DFT results

1. intermetallic Pd3Ir (P63/mmc), in the Pd3Co lattice: DFT-LDA density of states within about 0.2 eV of the Fermi level 1.753 states/eV per atom
2. Ga3In4P3As4 (R3m): r2SCAN meta-GGA hole mass (harmonic mean over directions) 0.109 m_e
3. Zn2CdHgSe4 (I-42m): DFT (PBEsol) elastic constant C13 50.59 GPa, elastic constant C33 77.02 GPa, elastic constant C44 28.86 GPa, Poisson's ratio (Hill average) 0.343, longitudinal speed of sound in a polycrystal 3.704 km/s, transverse speed of sound in a polycrystal 1.811 km/s
4. strontium platinum cobalt silicide (Sr2PtCoSi2) (P-4m2): DFT-LDA density of states within about 0.2 eV of the Fermi level 0.457 states/eV per atom
5. strontium iron tantalum oxide (Sr2FeTaO6) (P4/mmm), +3% (001) biaxial strain, out-of-plane dimension fixed: LAK magnetic moment 0.5 μB/atom
6. Kr (P63/mmc), under 2 GPa: HSEsol electron effective mass 0.41 m_e [experiment: Kr (solid, Fm-3m) at ambient pressure: electron mass = 0.5 m_e (from Wannier series of methyl iodide impurity, impurity absorption spectra)]
7. magnesium nickel telluride (MgNi2Te3) (P6322), +0.8% (0001) biaxial strain: PBEsol+SOC density of states within about 0.4 eV of the Fermi level 0.603 states/eV per atom, energy relative to the unstrained cell 0.882 meV/atom, mean in-plane stress, positive in tension 0.926 GPa
8. ordered ZnSe0.2Te0.8 (Cm), uniaxially strained by +2% along [001]: GW (G0W0 from r²SCAN) calculated smallest direct gap 2.220 eV